Calculated properties

DFT-r2SCAN gives a Ru_Fe center in FeGe2 (iron germanide) (I4/mcm, tetragonal) (1 in every 8 substituted) a near-Fermi-level density of states (DOS, window half-width ≈ 0.4 eV) of 0.412 states/eV per atom, a spin polarization near the Fermi level of -9.42 %, a total spin moment m_s of the cell of 12.46 μ_B and a largest on-site spin moment of 2.153 μ_B. LAK gives MgCuP (magnesium copper phosphide) (P4/nmm, tetragonal) a calculated energy band gap of 0.5 eV.